Computed values

When Cd2Hg2SeTe3 [Pmm2] is calculated with PET-OMat-S (machine-learned potential), the average volume per atom is 35 Å3/atom.

When monoclinic CuSn [P2/m] is calculated with DFT-r2SCAN (remark: doubtful: it relaxed to a cell whose proportions differ from the given one's by over 8%), the density of states N(E) averaged over approximately E$_{F}$ ± 0.4 eV is 0.376 states/eV per atom.

We ran DFT (LDA) on monoclinic AsSCl [P2$_{1}$/m] and found that its average volume per atom is 21 Å3/atom.

We ran PET-OMat-S (machine-learned potential) on cubic V$_{3}$CrRu$_{4}$ [Im$\bar{3}$m] and found that its lowest optical-branch frequency at the BZ center (negative for an imaginary mode) is -66.89 1/cm.

We ran DFT-r2SCAN on orthorhombic Nb$_{3}$W$_{3}$Mo$_{3}$Mn$_{2}$Fe [Imm2] (remark: doubtful) and found that its ΔH$_{f}$ is 0.1 eV atom⁻¹.

When tetragonal ordered Cs$_{0.5}$Rb$_{0.5}$LiS [P4mm] is calculated with DFT-PBEsol, the calculated direct gap E$_{g}$,dir is 2.878 eV.

We ran DFT-r2SCAN on monoclinic K$_{2}$NaH$_{2}$F [Cm] (under biaxial strain of +1.2% in the (001) plane) and found that its lowest optical-branch frequency at the BZ center (negative for an imaginary mode) is -62.47 1/cm, its average high-frequency dielectric constant is 2.415 and its zero-frequency electronic refractive index (directional average) is 1.554.

We ran DFT-r2SCAN on hexagonal TaZr$_{3}$C$_{2}$N$_{2}$ [P$\bar{6}$m2] (in the unit cell of TaNb$_{3}$C$_{2}$N$_{2}$) and found that its resistivity ρ at 300 K is 29 uOhm cm.

We ran DFT (LDA) on trigonal GeBi$_{4}$STe$_{6}$ [P$\bar{3}$m1] (remark: without LO-TO splitting) and found that its highest phonon wavenumber at q = 0 (without LO–TO splitting) is 208 1/cm.

We ran rSCAN on trigonal Pd$_{3}$Cu$_{2}$Ag [P$\bar{3}$m1] and found that its density of states N(E) averaged over approximately E$_{F}$ ± 0.4 eV is 0.950 states/eV per atom.

We ran WC on tetragonal InGa$_{2}$P$_{3}$ [I$\bar{4}$m2] and found that its calculated E$_{gap}$ is 1.1 eV.

When tetragonal Zr$_{3}$Sc$_{3}$Ru$_{2}$Pd$_{4}$ [I4/mmm] (under biaxial strain of +0.8% in the (110) plane) is calculated with DFT-r2SCAN, the lowest optical-branch frequency at the BZ center (negative for an imaginary mode) is 66.14 1/cm.

When AgAlO2 [Pna21] (+2.4% shear strain between [001] and [010]) is calculated with DFT-PBEsol, the lowest optical-branch frequency at the BZ center (negative for an imaginary mode) is 46.16 1/cm.

When rhombohedral Na$_{2}$Li$_{2}$SrP$_{2}$ [R$\bar{3}$m] is calculated with r2SCAN+D3(BJ)-ATM (remark: doubtful), the direction-averaged hole mass m$_{h}$ (harmonic mean) is 0.489 m₀.

We ran SevenNet-l3i5 (machine-learned potential) on triclinic NaAgIn$_{2}$Se$_{3}$Te [P1] and found that its ΔH$_{f}$ is -0.6 eV atom⁻¹.

When cubic CoFe$_{7}$ [Fm$\bar{3}$m] is calculated with DFT-HSE06 (remark: doubtful), the lowest optical-branch frequency at the BZ center (negative for an imaginary mode) is 64.49 1/cm.

We ran r2SCAN+D3(BJ)-ATM on tetragonal Li$_{3}$NbO$_{4}$ [I4/mmm] ((110)-plane biaxial strain: +1.5%, cell clamped out of plane) (remark: without LO-TO splitting) and found that its highest phonon wavenumber at q = 0 (without LO–TO splitting) is 696 1/cm.

We ran DFT-r2SCAN on BaZnTe2O7 [Ama2] ((001) in-plane biaxial strain of -1%) and found that its lowest optical-branch frequency at the BZ center (negative for an imaginary mode) is 59.78 1/cm.

When trigonal Lu$_{2}$S$_{2}$Te [P$\bar{3}$m1] is calculated with DFT-PBEsol, the lowest optical-branch frequency at the BZ center (negative for an imaginary mode) is 69.18 1/cm, the average high-frequency dielectric constant is 8.630, the direction-averaged lattice contribution to the thermal conductivity at 300 K is 2.285 W m⁻¹ K⁻¹, the lattice thermal conductivity κ$_{⊥}$ (normal to c) at 300 K is 2.179 W m⁻¹ K⁻¹, the directionally averaged lattice thermal conductivity at 300 K without isotope scattering is 2.299 W m⁻¹ K⁻¹ and the zero-frequency electronic refractive index (directional average) is 2.938.

When orthorhombic Pd$_{4}$Au [Immm] is calculated with DFT-HSE06, the calculated E$_{gap}$ is 0.0 eV.

When tetragonal LiBeAs [P4/nmm] (under biaxial strain of -1.5% in the (100) plane) is calculated with r2SCAN+D3(BJ), the E(ε) − E(0) is 3.305 meV per atom and the average in-plane normal stress (+ tensile, − compressive) is -2.561 GPa.

We ran DFT-r2SCAN on YWN3 [Cmcm] and found that its average volume per atom is 14 Å3/atom.

When monoclinic ordered In$_{0.25}$Ga$_{0.5}$Al$_{0.25}$As [Cm] is calculated with DFT-PBEsol, the ΔH$_{f}$ is -0.3 eV atom⁻¹.

When hexagonal RbNaS [P$\bar{6}$m2] is calculated with MS2, the ΔH$_{f}$ is -1.1 eV atom⁻¹.